Calculated properties

Compound; System; Method; Remark; Result
α-Ga2O3:In (R-3c) with In_Ga on 3.12% of Ga sites, 1.3×10²¹ cm⁻³; periodic array of neutral dopants, at the undoped r2SCAN lattice, no spin-orbit coupling; TASK on r2SCAN geometries; not checked against measurements; "band velocity relative to the undoped band's (corrected for the array's band folding, conduction band, at the level that one electron per dopant would reach) 1; spectral weight kept by the unfolded band (conduction band, at the level that one electron per dopant would reach) 99 %; share of the band on In (conduction band, at the level that one electron per dopant would reach) 2.5 %; share of the band on the replaced atom before doping (conduction band, at the level that one electron per dopant would reach) 1.7 %"
R3m InGaZnO4 with 11.1% of the Ga atoms replaced by As (1.4×10²¹ cm⁻³); crystal with Ga and Zn in separate layers, periodic array of neutral dopants, at the undoped r2SCAN lattice, site symmetry m, no spin-orbit coupling; HSE06 on r2SCAN geometries; "not checked against measurements; another form is close in energy, and other methods may prefer it"; "band velocity relative to the undoped band's (corrected for the array's band folding, conduction band, at the level that one electron per dopant would reach) 0.91; spectral weight kept by the unfolded band (conduction band, at the level that one electron per dopant would reach) 83 %; share of the band on As (conduction band, at the level that one electron per dopant would reach) 2.8 %; share of the band on the replaced atom before doping (conduction band, at the level that one electron per dopant would reach) 1.8 %"
2H-MoS2 (P63/mmc) with P on 1.56% of the S sites (5.8×10²⁰ cm⁻³); bulk layered crystal, periodic array of neutral dopants, at the undoped r2SCAN+rVV10 lattice, no spin-orbit coupling; TASK on r2SCAN+rVV10 geometries; not checked against measurements; "band velocity relative to the undoped band's (corrected for the array's band folding, at the Fermi surface) 0.94; spectral weight kept by the unfolded band (at the Fermi surface) 79 %; share of the band on P (at the Fermi surface) 5.9 %; share of the band on the replaced atom before doping (at the Fermi surface) 0.5 %"
InSb (F-43m) with Sn replacing 6.25% of the In atoms (9.0×10²⁰ cm⁻³); periodic array of neutral dopants, at the undoped r2SCAN+rVV10 lattice, no spin-orbit coupling; r²SCAN; "not checked against measurements; the mass is rough, as the band is strongly mixed"; band velocity relative to the undoped band's (corrected for the array's band folding, at the Fermi surface) 1
β-Ga2O3 (C2/m) with Se on 1.11% of the O sites (6.3×10²⁰ cm⁻³); periodic array of neutral dopants, site beside 3 Ga (1 of them tetrahedral), at the undoped r2SCAN lattice, no spin-orbit coupling; TASK on r2SCAN geometries; not checked against measurements; "band velocity relative to the undoped band's (corrected for the array's band folding, conduction band, at the level that one electron per dopant would reach) 1.01; spectral weight kept by the unfolded band (conduction band, at the level that one electron per dopant would reach) 98 %; share of the band on Se (conduction band, at the level that one electron per dopant would reach) 0.8 %; share of the band on the replaced atom before doping (conduction band, at the level that one electron per dopant would reach) 0.5 %"
Zn2SnO4 (P4122) doped with 3.1×10^21 cm^-3 Hf on Sn sites (25% substitution); periodic array of neutral dopants, at the undoped r2SCAN lattice, no spin-orbit coupling; HSE06 on r2SCAN geometries; not checked against measurements; "band velocity relative to the undoped band's (corrected for the array's band folding, conduction band, at the level that one electron per dopant would reach) 1.02; spectral weight kept by the unfolded band (conduction band, at the level that one electron per dopant would reach) 90 %; share of the band on Hf (conduction band, at the level that one electron per dopant would reach) 1.7 %; share of the band on the replaced atom before doping (conduction band, at the level that one electron per dopant would reach) 6.1 %"
R3m InGaZnO4 with 2.78% of the O atoms replaced by S (1.4×10²¹ cm⁻³); crystal with Ga and Zn in separate layers, periodic array of neutral dopants, site beside 1 Ga and 3 Zn, at the undoped r2SCAN lattice, site symmetry m, no spin-orbit coupling; r²SCAN; "not checked against measurements; another form is close in energy, and other methods may prefer it"; "band velocity relative to the undoped band's (corrected for the array's band folding, conduction band, at the level that one electron per dopant would reach) 1; spectral weight kept by the unfolded band (conduction band, at the level that one electron per dopant would reach) 97 %; share of the band on S (conduction band, at the level that one electron per dopant would reach) 1.5 %; share of the band on the replaced atom before doping (conduction band, at the level that one electron per dopant would reach) 1.2 %"
GaP (F-43m) with Si replacing 3.12% of the P atoms (7.7×10²⁰ cm⁻³); periodic array of neutral dopants, at the undoped r2SCAN lattice, no spin-orbit coupling; HSE06 on r2SCAN geometries; not checked against measurements; "band velocity relative to the undoped band's (corrected for the array's band folding, at the Fermi surface) 1; spectral weight kept by the unfolded band (at the Fermi surface) 79 %; share of the band on Si (at the Fermi surface) 7.2 %; share of the band on the replaced atom before doping (at the Fermi surface) 2.3 %"
GaAs (F-43m) with Sb on 1.56% of the As sites (3.4×10²⁰ cm⁻³); periodic array of neutral dopants, at the undoped r2SCAN lattice, no spin-orbit coupling; TASK on r2SCAN geometries; not checked against measurements; "band velocity relative to the undoped band's (corrected for the array's band folding, conduction band, at the level that one electron per dopant would reach) 1; spectral weight kept by the unfolded band (conduction band, at the level that one electron per dopant would reach) 99 %; share of the band on Sb (conduction band, at the level that one electron per dopant would reach) 0.4 %; share of the band on the replaced atom before doping (conduction band, at the level that one electron per dopant would reach) 0.6 %"
cubic BN (F-43m) containing 2.7×10²¹ cm⁻³ substitutional O on N sites (3.12% site fraction); periodic array of neutral dopants, at the undoped r2SCAN lattice, no spin-orbit coupling; TASK on r2SCAN geometries; "not checked against measurements; the mass is rough, as the band is strongly mixed"; band velocity relative to the undoped band's (corrected for the array's band folding, at the Fermi surface) 0.97
GaAlAs2 (P-4m2) with Cd on 6.25% of the Ga sites (6.8×10²⁰ cm⁻³); ordered alloy, periodic array of neutral dopants, at the undoped r2SCAN lattice, no spin-orbit coupling; HSE06 on r2SCAN geometries; not checked against measurements; "band velocity relative to the undoped band's (corrected for the array's band folding, at the Fermi surface) 0.95; spectral weight kept by the unfolded band (at the Fermi surface) 87 %; share of the band on Cd (at the Fermi surface) 3.7 %; share of the band on the replaced atom before doping (at the Fermi surface) 0.9 %"
2H-MoTe2 (P63/mmc) substitutionally doped with iodine to 2.6×10²⁰ cm⁻³ (1% of the tellurium sites); bulk layered crystal, periodic array of neutral dopants, at the undoped r2SCAN+rVV10 lattice, no spin-orbit coupling; LAK on r2SCAN+rVV10 geometries; not checked against measurements; "band velocity relative to the undoped band's (corrected for the array's band folding, at the Fermi surface) 1.01; spectral weight kept by the unfolded band (at the Fermi surface) 96 %; share of the band on I (at the Fermi surface) 0.3 %; share of the band on the replaced atom before doping (at the Fermi surface) 0.2 %"